{"compound": "Y in the Mo Σ17 (530)[001] symmetric tilt GB (bcc)", "system": "one impurity atom per 0.87 nm²", "method": "RPBE", "remark": "only its sign in r2SCAN was checked against measurements", "change in Griffith work of interfacial separation per solute atom (Rice-Wang, negative if embrittling), solute kept at the site where cleavage finds it [eV]": -1.11}
{"compound": "amorphous phase of In-Ga-Zn-O with 2:3:1 cation stoichiometry", "system": "O atom (bonded to 2 In and 2 Zn; 2.85 Å from the defect) at an O vacancy with one H 6.0 Å away (charge -1; as H on metal; the missing O was bonded to 1 In and 2 Ga; the metals nearest to the vacant site are In at 2.0 Å, Zn at 2.3 Å, Ga at 2.5 Å, Ga at 3.0 Å and In at 3.1 Å)", "method": "LAK on r2SCAN geometries", "remark": "such values missed their lab check; a learned potential made the glass; it may ionize in a larger cell; metals trap two of the electrons, and in HSE06 such forms are almost never as stable as charge +1", "oxygen-17 quadrupolar coupling C_Q [MHz]": 0.64}